DFT results

HSE06 hybrid DFT run on Σ5 (430)/(100)[001] asymmetric tilt grain boundary in diamond-cubic Si (remark: not checked against measurements) finished: ideal work of separation = 2.83 J m-2
ωB97M-V//ωB97X-D3(BJ) run on the gas-phase dissociation GaCl2(OSiH3)⁻ → GaCl2⁻ + SiH3O (remark: not checked against measurements) finished: dissociation energy at 0 K = 3.03 eV
ωB97M-V//ωB97X-D3(BJ) run on gaseous As(SiMe3)Cl2, name: dichloro(trimethylsilyl)arsine finished: As 4p component of the MO hosting the attached electron after geometry relaxation of the anion = 74 %, Cl 3p component of the MO hosting the attached electron after geometry relaxation of the anion = 20 %, root-mean-square orbital radius r_rms of the excess electron (relaxed anion) = 1.9 Å
HSE06 (partly with r2SCAN force constants) + T-matrix and Boltzmann transport run on rutile SnO2 (P42/mnm), Ti on Sn's site, neutral, 1e20 defects/cm³, averaged over directions (remark: the same calculation in r2SCAN missed its lab check) finished: LTC at 300 K with a 20 nm boundary MFP = 11.5 W m-1 K-1, LTC at 300 K with a 100 nm boundary MFP = 21.7 W m-1 K-1, LTC at 300 K with a 1000 nm boundary MFP = 34.1 W m-1 K-1
one-shot HSE06 on r2SCAN+rVV10 orbitals and geometries run on substrate-free ZrO₂ film 5 cation layers thick, cut parallel to the (011) plane of the monoclinic P21/c crystal, bare (remark: not checked against measurements; the k-mesh can miss a band edge) finished: IE (higher-E_vac face) = 7.22 eV, ionisation energy on the lower-vacuum-level side = 6.84 eV, electron affinity (EA) at the higher-vacuum-level face = 2.04 eV, electron affinity E_ea of the termination with the lower vacuum energy = 1.66 eV, calculated energy gap (counting any surface states) = 5.18 eV
PBE0-D3(BJ)//ωB97X-D3(BJ) run on cleavage of the GaH–PH₃ bond in gas-phase GaH(PH₃) (remark: not checked against measurements) finished: bond dissociation energy (BDE) at 0 K = 0.31 eV
LAK on r2SCAN geometries run on amorphous InGaZnO4, In atom (bonded to 5 O; 3.93 Å from the defect) at interstitial H (charge +1; as a hydroxyl; nearest metals Ga at 2.3 Å, Zn at 2.4 Å, Zn at 2.6 Å, In at 2.8 Å and In at 2.8 Å) (remark: such values missed their lab check, which had only other elements; a learned potential made the glass; includes a lasting rearrangement of the glass) finished: ¹¹⁵In C_Q = 318 MHz
HSE06 on r2SCAN geometries run on amorphous phase of In-Ga-Zn-O with 3:1:1 cation stoichiometry, O atom (bonded to 4 In; 3.78 Å from the defect) at interstitial H (charge -1; as H on metal; nearest metals In at 1.8 Å, Zn at 1.9 Å, Ga at 2.7 Å, In at 2.9 Å and In at 3.3 Å) (remark: such values missed their lab check; a learned potential made the glass; usually not the lowest form at this charge) finished: ¹⁷O quadrupolar coupling constant C_Q = -1.82 MHz